DFT results

- bare Cu(100) surface, ordered monolayer of the thiol C18H38S (R-SH → RS* + ½ H2, R = octadecyl), 5.26 molecules per nm², 2 per cell: r2SCAN+rVV10 on rev-vdW-DF2 geometries (remark: this kind of calculation missed its lab check; without the metal adatoms that real thiolates bind; such changes were mostly too negative) change in work function after coating (Δφ) -1.87 eV